Calculated properties

chalcopyrite As2SnZn by r2SCAN+rVV10 → K_0 65 GPa
FeMoSi (space group No. 62) by r2SCAN → elastic shear modulus 101 GPa, Young's modulus 260 GPa